Crystal & Space group & Functional & Average interband ε₂ between 800 and 2500 nm \\
\hline
Cu8Ag & I4/mmm & r²SCAN & 3.9 \\
La3Al2Ge2 & C2/m & r²SCAN & 24 \\
CeRuIn & C2/m & r²SCAN & 29 \\
ZrTiPd2Cu2In2 & P-4m2 & r²SCAN & 30 \\
tetradymite-type Hf$_2$PTe$_2$ & - & r2SCAN+rVV10 & 9.1 \\
Ag1 Fe1 Pd4 & Pmmm & r²SCAN & 40 \\
Mn1 Ni1 Si1 & P$\bar{6}$2m & r²SCAN & 33 \\
Ba2 Ni3 & P$\bar{3}$m1 & r2SCAN+rVV10 & 29 \\
Au3 Ga8 Tb3 & Immm & r²SCAN & 43 \\
Sc1 Y1 Zn2 & P4/mmm & r²SCAN & 18 \\
Al5 Ba5 Pb1 & P$\bar{6}$m2 & r²SCAN & 22 \\
Sc5SbSe5 & C2/m & r²SCAN & 5.3 \\